We ran SCAN on Li3BiO4 [I-43m, #217] and found that its electron effective mass m* is 0.48 m_e. When Cs5CuBi2 [R-3m] is calculated with GGA-PBEsol, the electron effective mass m* is 0.16 m_e.